DFT results

Within AM05, O_N in CrN in I4/mmm, tetragonal (1/16 substitution) (remark: doubtful) is found to have a density of states within about 0.4 eV of the Fermi level of 0.693 states/eV per atom and a spin polarisation near the Fermi level of 0.77 %. Within HSE06@PBE, an ordered Mg0.8Zn0.2O(100) slab in C2/m, monoclinic (17.2 Å thin film) is found to have a calculated band gap of 1.8 eV.